DFT results

high-temperature monoclinic BiPO4 by r2SCAN+rVV10 -> formation energy per atom -2.14 eV per atom; vs measured: BiPO4 (monoclinic, P21/c): formation enthalpy = -1173 kJ/mol